## Si substituting for Al near the a-Al2O3/a-InGa3Zn2O8 interface, distance to interface 2 = 5.0 Å, in a-Al2O3, O coordination number 5
HISS results
remark: one site in one model; shallow levels aren't counted
stable charge state across the a-InGa3Zn2O8 band gap: 1 e

## Hf substituting for Ga near the a-HfO2/a-InGa3Zn2O8 interface, distance to interface 2 = 0.7 Å, in a-InGa3Zn2O8, O coordination number 4
HISS results
remark: one site in one model; shallow levels aren't counted
stable charge state across the a-InGa3Zn2O8 band gap: 1 e